First-principles data

## ClI₃MgRb₂ [#71]
PBEsol results
low-frequency dielectric constant: 10.7

## AuInTe2 [I-42m]
PBEsol results
remark: doubtful
low-frequency dielectric constant: 12.7

## Ge₂LuO₈Ta [#82]
PBEsol results
low-frequency dielectric constant: 20.9

## monoclinic Mo₂O₈Zr [#15], -0.75% axial strain in the [001] direction
PBEsol results
low-frequency dielectric constant: 13.6